First-principles data

added carbon atom in amorphous Ta4N5, mean over cells, at the highest saddle of the easiest endless path
functional: r²SCAN
remark: a learned potential made the glass
distance from C to the nearest host atom: 1.46 Å
coordination number of C: 4.7

added carbon atom in amorphous TiSi, mean over cells, at the highest saddle of the easiest endless path
functional: r²SCAN
remark: a learned potential made the glass
distance from C to the nearest host atom: 1.85 Å
coordination number of C: 4.3